DFT results

With DFT-r2SCAN, we obtain for ScCoGa₅ (#123) a modulus of rigidity (G) of 60 GPa and an E of 151 GPa.

With DFT-HSE06, we obtain for BiHgO₂I (#15) a theoretical smallest valence-to-conduction band separation at the same k-point of 2.46 eV.

With r2SCAN+rVV10, we obtain for ordered Rb₀.₂Li₀.₈Br (#4) an E_f of -1.75 eV/atom.

Calculations on 9R perovskite BaSiO₃ with DFT-r2SCAN yield a modulus of rigidity (G) of 95 GPa and an E of 236 GPa.

With r2SCAN+rVV10, we obtain for Na7Sb6S13 (R-3) (element: Sb) a range of ¹²¹Sb isomer shifts across sites of 0.00 mm/s and a nuclear quadrupole coupling constant (NQCC) of ¹²¹Sb of 4.89 mm/s.

With diffusion Monte Carlo on cohesion (with LDA's fixed nodes, against r2SCAN), we obtain for AlSb a cohesive energy correction ΔE_coh from diffusion quantum Monte Carlo of -0.04 eV/atom.

With DFT-r2SCAN, we obtain for AgFe₃Se₅ (#7) a cell volume per atom of 25.6 Å³/atom.

With r2SCAN+rVV10, we obtain for arsenolite (As₄O₆) an E_f of -1.29 eV/atom. Experiment gives it a formation enthalpy of -657.06 kJ/mol for As2O3 (arsenolite, 298 K, electrochemical potential and calorimetry).

With r2SCAN+U, we obtain for Mn₂Fe₆O₁₁ (#1) an E_f of -1.68 eV/atom.

Calculations on CsCdAuO₂ (#67) with r2SCAN+rVV10 yield a density ρ of 7.61 g/cm^3, an energy relative to competing phases of 93 meV per atom and a cohesive energy of 3.33 eV/atom.

Calculations on LiAgAl₂S₄ (#82) with DFT-PBE yield a magnetic moment per atom of 0.00 μB per atom.

Calculations on LiCoAs (#129) with DFT-r2SCAN yield a largest atom-resolved magnetic moment of 0.85 μB, a net magnetization of 0.00 T, a magnitude of the spin polarization at the Fermi level of 0.0 % and a min(E_non-FM) − E_FM of -9 meV per magnetic atom.

With DFT-PBE, we obtain for Ta₃Ni (#223) a magnetic moment per atom of 0.00 μB per atom.

Calculations on Sn₃Ir₂Te₃ (#148) with DFT-r2SCAN yield a density ρ of 8.92 g/cm^3, an energy relative to competing phases of 38 meV per atom and a cohesive energy of 4.27 eV/atom.

Calculations on CdCN₂ (#166) with DFT-r2SCAN yield a density ρ of 4.80 g/cm^3, an energy relative to competing phases of -12 meV per atom and a cohesive energy of 4.58 eV/atom.

With DFT-PBEsol, we obtain for Ce₂Co₁₅Ga₂ (#166) a log₁₀ T_Kondo (in K) of 4.0, an empty-shell (4f⁰) fraction of cerium in the Kondo model of 45 % and a 4f hybridization strength averaged over the 3 eV below the Fermi level of 239 meV.